First-principles data

When a C atom (bonded to H, 2 C and Sc; one of 10 alike) of intact adsorbed ScCp3 on bare (111)-oriented copper surface (areal coverage of 1.14 per square nanometer) is calculated with PBEsol ΔSCF on r2SCAN+rVV10 geometries (remark: its lab check passed, but had no case like this; partly dissociated, with a bond stretched by over 18%; a charge-transfer final state, so the main line may lie higher), the C 1s BE (vs. EF, one-point calibration to experiment) is 284.83 eV.
We ran r2SCAN ΔSCF on r2SCAN+rVV10 geometries on a C atom (bonded to 3 H and N; one of 6 alike) of intact adsorbed HfCp(NMe2)3 on hydroxylated monoclinic ZrO2(-111) surface (4.5 bridging OH/nm²) (areal coverage of 0.75 per square nanometer) (remark: its lab check passed, but had no case like this; partly dissociated, with a bond stretched by over 18%; at best metastable, as a reacted form is lower; a bond of the surface opens) and found that its C 1s binding energy (referenced to the vacuum level of the adsorbate-free surface, calibrated to one measured line) is 289.63 eV.
When a C atom (in C5H2F6O2; bonded to 3 F and C; one of 2 alike) of reacted hexafluoroacetylacetone (enol) (turned into C5H3F6O3 (with OH from the slab, on Ge)) on Ge(100)-2×1 surface saturated with H–Ge–Ge–OH dimers, all oriented the same way within a row (areal coverage of 0.78 per square nanometer) is calculated with PBEsol ΔSCF on r2SCAN+rVV10 geometries (remark: its lab check passed, but had no case like this; other products may be lower), the C 1s binding energy (referenced to the vacuum level of the adsorbate-free surface, calibrated to one measured line) is 296.49 eV.
When a C atom (bonded to 2 H, C and S) of intact adsorbed EtSH on hydroxylated (-111) surface of monoclinic HfO2 (2.3 terminal OH/nm², 2.3 bridging OH/nm², 2.3 H2O/nm²) (areal coverage of 0.76 per square nanometer) is calculated with HSE06 ΔSCF on r2SCAN+rVV10 geometries (remark: its lab check passed, but had no case like this), the C 1s binding energy (referenced to the vacuum level of the adsorbate-free surface, calibrated to one measured line) is 290.64 eV.
When a C atom (in CH3AlCl; bonded to 3 H and Al) of reacted AlMe2Cl (split into CH3AlCl2 (with Cl from the slab, on Cl) and CH3 (on Si)) on Cl:Si0.5Ge0.5(100)-(2×1) with both atoms of every dimer singly Cl-terminated (areal coverage of 0.82 per square nanometer) is calculated with PBEsol ΔSCF on r2SCAN+rVV10 geometries (remark: its lab check passed, but had no case like this; one random arrangement of the alloy; other products may be lower), the C 1s binding energy (referenced to the vacuum level of the adsorbate-free surface, calibrated to one measured line) is 288.71 eV.
When a C atom (bonded to 2 H, N and C; C-N 1.47 Å, C-C 1.52 Å) of intact adsorbed Hf(NEtMe)4 on O-precovered Ru(0001) (0.25 ML, hcp sites, 2×2) (areal coverage of 0.57 per square nanometer) is calculated with r2SCAN ΔSCF on r2SCAN+rVV10 geometries (remark: its lab check passed, but had no case like this), the C 1s BE (vs. EF, one-point calibration to experiment) is 285.42 eV.
We ran r2SCAN ΔSCF on r2SCAN+rVV10 geometries on a C atom (in C5HF6O2; bonded to 3 F and C; one of 2 alike) of reacted hexafluoroacetylacetone (enol) (split into C5HF6O2 (on Zn) and H (on O)) on unfunctionalized (10-10) face of ZnO in the wurtzite structure (areal coverage of 0.75 per square nanometer) (remark: its lab check passed, but had no case like this; other products may be lower) and found that its C 1s binding energy (referenced to the vacuum level of the adsorbate-free surface, calibrated to one measured line) is 297.43 eV.
We ran HSE06 ΔSCF on r2SCAN+rVV10 geometries on a C atom (bonded to 3 H and N; one of 6 alike) of intact adsorbed HfCp(NMe2)3 on bare InP(110) (coverage 0.68 per nm²) (remark: its lab check passed, but had no case like this) and found that its C 1s binding energy (referenced to the vacuum level of the adsorbate-free surface, calibrated to one measured line) is 291.11 eV.
We ran PBEsol ΔSCF on r2SCAN+rVV10 geometries on a C atom (in C5H5F3O2; bonded to H and 2 C) of reacted trifluoroacetylacetone (enol) (turned into C6H8F3O2 (with CH3 from the slab, on Si)) on TMS-functionalized α-cristobalite SiO2(101) with 2.4 O-TMS and 2.4 OH per nm² (areal coverage of 0.61 per square nanometer) (remark: its lab check passed, but had no case like this; one of several forms of this termination; other products may be lower) and found that its C 1s binding energy (referenced to the vacuum level of the adsorbate-free surface, calibrated to one measured line) is 289.04 eV.
When a C atom (in C4H10NSi; bonded to 3 H and N; one of 2 alike) of reacted SiMe2(NMe2)2 (split into C4H10NSi (on Ti), 2 × H (on Ti) and C2H6N (on Ti)) on bare (0001)-oriented titanium surface (areal coverage of 0.84 per square nanometer) is calculated with PBEsol ΔSCF on r2SCAN+rVV10 geometries (remark: its lab check passed, but had no case like this; other products may be lower; the hole is probably overscreened in this small cell; a charge-transfer final state, so the main line may lie higher), the C 1s BE (vs. EF, one-point calibration to experiment) is 286.04 eV.
We ran RPBE ΔSCF on r2SCAN+rVV10 geometries on a C atom (bonded to 3 F and C; C-F 1.34 to 1.37 Å, C-C 1.49 Å) of intact adsorbed hexafluoroacetylacetone (enol) on TiN(111) with NH adsorbed at 100% of the lattice positions that the next N atoms would occupy (areal coverage of 1.08 per square nanometer) (remark: its lab check passed, but had no case like this; an idealized termination; a bond of the surface opens) and found that its C 1s BE (vs. EF, one-point calibration to experiment) is 292.10 eV.
When a C atom (in a molecule with no bond to the surface; bonded to 2 H, O and C; one of 3 alike) of intact adsorbed (3-aminopropyl)triethoxysilane on hydroxylated α-Al2O3(0001), with 15.3 bridging OH per nm² (coverage 0.73 per nm²) is calculated with r2SCAN ΔSCF on r2SCAN+rVV10 geometries (remark: its lab check passed, but had no case like this), the C 1s binding energy (referenced to the vacuum level of the adsorbate-free surface, calibrated to one measured line) is 291.39 eV.
When a C atom (bonded to 3 H and Ga, and to Co of the surface) of intact adsorbed GaMe3 on bare (0001)-oriented cobalt surface (areal coverage of 1.19 per square nanometer) is calculated with r2SCAN ΔSCF on r2SCAN+rVV10 geometries (remark: its lab check passed, but had no case like this; at best metastable, as a reacted form is lower), the C 1s BE (vs. EF, one-point calibration to experiment) is 282.97 eV.
We ran HSE06 ΔSCF on r2SCAN+rVV10 geometries on a C atom (bonded to 3 H and N; C-N 1.49 Å; one of 6 alike) of intact adsorbed Ti(NMe2)4 on adsorbate-free β-Si3N4(0001) (areal coverage of 0.67 per square nanometer) (remark: its lab check passed, but had no case like this; the surface is metastable, as it has a lower form; at best metastable, as a reacted form is lower) and found that its C 1s binding energy (referenced to the vacuum level of the adsorbate-free surface, calibrated to one measured line) is 291.40 eV.
We ran RPBE ΔSCF on r2SCAN+rVV10 geometries on a C atom (in CH3; bonded to 3 H, and to 3 Ta of the surface) of reacted SiMe3Cl (split into C2H6Si (on Ta), CH3 (on Ta) and Cl (on Ta)) on bare θ-TaN(0001), ending in Ta (coverage 1.12 per nm²) (remark: its lab check passed, but had no case like this; the surface is metastable, as it has a lower form; other products may be lower) and found that its C 1s BE (vs. EF, one-point calibration to experiment) is 284.40 eV.
When a C atom (in C2H6In; bonded to 3 H and In; one of 2 alike) of the adsorbed product of the step InMe3 → InMe2* + Me* on bare (110)-oriented tungsten surface (areal coverage of 0.88 per square nanometer) is calculated with PBEsol ΔSCF on r2SCAN+rVV10 geometries (remark: its lab check passed, but had no case like this; the product may have lower forms), the C 1s BE (vs. EF, one-point calibration to experiment) is 283.08 eV.
When a surface C atom (bonded to 3 Si, and to Hf of the adsorbate; level with the adsorbate-free surface's top heavy atom) beside intact adsorbed HfCl4 on clean 4H-SiC(11-20) surface (areal coverage of 0.93 per square nanometer) is calculated with PBEsol ΔSCF on r2SCAN+rVV10 geometries (remark: its lab check passed, but had no case like this), the C 1s binding energy (referenced to the vacuum level of the adsorbate-free surface, calibrated to one measured line) is 288.43 eV and the C 1s core-level shift with respect to the substrate line is 0.33 eV.
We ran PBEsol ΔSCF on HSE06 geometries on an added C atom (bonded to 3 H at 1.09 Å and 1 Si at 1.83 Å; 2.7 Å into the amorphous SiO2 from the interface) at a Si dangling bond (backed by three O) with added CH3 (charge 0; 2.8 Å into the amorphous SiO2 from the interface) in a stack of SiO2/Si(001) (remark: atoms' shifts narrowly missed their lab check; one small model of the interface) and found that its C 1s BE (vs. Si VBM, calibrated to one measured peak) is 283.95 eV.
We ran HSE06 ΔSCF on r2SCAN+rVV10 geometries on a C atom (bonded to 3 H and O) of intact adsorbed MeOH on OH-covered β-Ga2O3(010) (terminal hydroxyl density 5.8 nm⁻², bridging hydroxyl density 5.8 nm⁻²) (areal coverage of 0.73 per square nanometer) (remark: its lab check passed, but had no case like this) and found that its C 1s binding energy (referenced to the vacuum level of the adsorbate-free surface, calibrated to one measured line) is 292.00 eV.
When a C atom (bonded to O and Co) of intact adsorbed Co(CO)3(NO) on bare (110)-oriented molybdenum surface (areal coverage of 0.89 per square nanometer) is calculated with PBEsol ΔSCF on r2SCAN+rVV10 geometries (remark: its lab check passed, but had no case like this), the C 1s BE (vs. EF, one-point calibration to experiment) is 285.88 eV.
We ran RPBE ΔSCF on r2SCAN+rVV10 geometries on a C atom (in CH3In; bonded to 3 H and In) of reacted InMe3 (split into CH3In (on Pt) and 2 × CH3 (on Pt)) on bare (111)-oriented platinum surface (areal coverage of 0.94 per square nanometer) (remark: its lab check passed, but had no case like this; other products may be lower; a charge-transfer final state, so the main line may lie higher) and found that its C 1s BE (vs. EF, one-point calibration to experiment) is 283.73 eV.
We ran r2SCAN ΔSCF on r2SCAN+rVV10 geometries on a C atom (in C7H20NSi, which has no bond to the surface; bonded to 2 H, N and C; one of 2 alike) of reacted SiMe3(NEt2) (turned into C7H20NSi (with H from the slab, with no bond to the surface)) on OH-terminated anatase TiO2(001) (4.7 terminal OH nm⁻²) (areal coverage of 0.78 per square nanometer) (remark: its lab check passed, but had no case like this; the real surface's full reconstruction is left out; other products may be lower) and found that its C 1s binding energy (referenced to the vacuum level of the adsorbate-free surface, calibrated to one measured line) is 292.21 eV.
When a C atom (bonded to 3 H and C) of intact adsorbed acetic acid on bare (110)-oriented tantalum surface (areal coverage of 0.81 per square nanometer) is calculated with PBEsol ΔSCF on r2SCAN+rVV10 geometries (remark: at best metastable, as a reacted form is lower), the C 1s BE (vs. EF, one-point calibration to experiment) is 285.45 eV.
When a C atom (in C5H7O2; bonded to H and 2 C) of reacted acetylacetone (enol) (split into C5H7O2 (on In) and H (on O)) on bixbyite (Ia-3) In2O3 with a hydroxylated (111) face carrying bridging OH at an areal density of 3.4 nm⁻² (areal coverage of 0.56 per square nanometer) is calculated with HSE06 ΔSCF on r2SCAN+rVV10 geometries (remark: other products may be lower), the C 1s binding energy (referenced to the vacuum level of the adsorbate-free surface, calibrated to one measured line) is 288.68 eV.